{"formula": "Mo(110) surface with a 1/2 ML (2×1) oxygen overlayer in threefold sites", "case": "O atom (in C11H19O2; bonded to C, and to 2 Mo of the surface; one of 2 alike) of reacted 2,2,6,6-tetramethyl-3,5-heptanedione (enol) (split into C11H19O2 (on Mo) and H (on O)), coverage 0.55 per nm²", "xc": "r2SCAN+rVV10", "remark": "other products may be lower", "r(O-C) [Å]": 1.30, "distance from O to the nearest surface Mo atom [Å]": 2.19, "maximum O–Mo bond distance to the substrate [Å]": 2.27, "height relative to the topmost heavy atom of the surface before adsorption [Å]": 0.6}
{"formula": "hydroxylated α-Al2O3(0001), with 15.3 bridging OH per nm²", "case": "O atom (in a molecule with no bond to the surface; bonded to C; one of 3 alike) of intact adsorbed tricarbonyl(1,3-cyclohexadiene)ruthenium, coverage 0.73 per nm²", "xc": "r2SCAN+rVV10", "r(O-C) [Å]": 1.15, "height relative to the topmost heavy atom of the surface before adsorption [Å]": 2.8}
{"formula": "(0001)-oriented hexagonal La₂O₃ with a hydroxylated surface carrying 10.0 OH sites per nm²", "case": "O atom (in C3H8AlO2; bonded to C and Al; accepting 2 H bonds from O) of the adsorbed product of the step O-AlMe(OiPr)* + H2O → O-Al(OH)(OiPr)* + CH4 (earlier: AlMe2(OiPr) monomer binds at O-H and loses Me as CH4), coverage 0.83 per nm²", "xc": "r2SCAN+rVV10", "remark": "one of several forms of this termination; the surface is metastable, as it has a lower form; the product may have lower forms", "r(O-C) [Å]": 1.43, "r(O-Al) [Å]": 1.77, "length of the shortest hydrogen bond accepted from O (H to acceptor) [Å]": 2.13, "height relative to the topmost heavy atom of the surface before adsorption [Å]": 1.3}
{"formula": "clean Cu(111) surface", "case": "O atom (in C10H14CuO4; bonded to C, and to Cu of the surface; one of 2 alike) of the adsorbed product of the step Cu(acac)2 → Cu(acac)* + acac*, coverage 1.14 per nm²", "xc": "r2SCAN+rVV10", "remark": "the product may have lower forms", "r(O-C) [Å]": 1.27, "interatomic distance of the O-Cu bond (adsorbate to substrate) [Å]": 2.03, "height relative to the topmost heavy atom of the surface before adsorption [Å]": 2.0}
{"formula": "α-cristobalite SiO₂(101) slab with single (Q3) silanols at a coverage of 4.9 nm⁻²", "case": "O atom (in C4H11O2Si; bonded to C and Si; accepting an H bond from O; one of 2 alike) of the adsorbed product of the step O-Si(OEt)3* → O-SiH(OEt)2* + MeCH=O (earlier: Si(OEt)4 binds at O-H and loses OEt as EtOH), coverage 0.61 per nm²", "xc": "r2SCAN+rVV10", "remark": "the product may have lower forms", "r(O-C) [Å]": 1.45, "r(O-Si) [Å]": 1.63, "acceptor···H separation in the H bond accepted from O–H [Å]": 1.85, "height relative to the topmost heavy atom of the surface before adsorption [Å]": 1.4}
{"formula": "In₂O₃(111) (bixbyite, hydroxylated, bridging OH: 3.4 nm⁻²)", "case": "O atom (in C2H3O2; bonded to C, and to In of the surface; accepting an H bond from O) of reacted acetic acid (split into C2H3O2 (on In) and H (on O)), coverage 0.56 per nm²", "xc": "r2SCAN+rVV10", "remark": "other products may be lower", "r(O-C) [Å]": 1.28, "interatomic distance of the O-In bond (adsorbate to substrate) [Å]": 2.21, "acceptor···H separation in the H bond accepted from O–H [Å]": 2.10, "height relative to the topmost heavy atom of the surface before adsorption [Å]": 0.5}
{"formula": "clean Al(111) surface", "case": "O atom (in C3NiO3; bonded to C; one of 3 alike) of the adsorbed product of the step Ni(CO)4 → Ni(CO)3* + CO*, coverage 0.91 per nm²", "xc": "r2SCAN+rVV10", "remark": "the product may have lower forms", "r(O-C) [Å]": 1.15, "height relative to the topmost heavy atom of the surface before adsorption [Å]": 3.4}
{"formula": "Ge(100)-(2×1), with one OH and one H on each dimer, and every OH on the same side of the row", "case": "surface O atom (bonded to C of the adsorbate; accepting an H bond from O; 0.6 Å above the adsorbate-free surface's top heavy atom) beside reacted CO (turned into CHO2 (with OH from the slab, on Ge)), coverage 0.78 per nm²", "xc": "r2SCAN+rVV10", "remark": "other products may be lower", "r(O_surf–C_ads) [Å]": 1.22, "acceptor···H separation in the H bond accepted from O–H [Å]": 1.95}